Simulation summary

r2SCAN meta-GGA predicts that orthorhombic RhPtAl2 [Cmmm, orthorhombic] has a DOS within ~0.4 eV of E_F of 0.302 states/eV per atom.

HSE06 hybrid DFT predicts that a neutral missing Sr atom (VSr) (3-fold site) in orthorhombic Sr5Pd2Ag [Fmmm, orthorhombic] (32 atoms per supercell) has a DOS within ~0.4 eV of E_F of 0.522 states/eV per atom.

r2SCAN meta-GGA gives neutral antisite Hf on the Ir sublattice (HfIr) in hexagonal Ca2HfIr3 [P6_3/mmc, hexagonal] (36 atoms per supercell) a DOS within ~0.4 eV of E_F of 0.593 states/eV per atom.

vdW-DF-C09 gives a Si-on-Al substitution (SiAl) (next to 2 Al and 6 Au) in monoclinic La2Au7Al3 [P2/m, monoclinic] (substitution level 1/6) a DOS within ~0.4 eV of E_F of 0.436 states/eV per atom.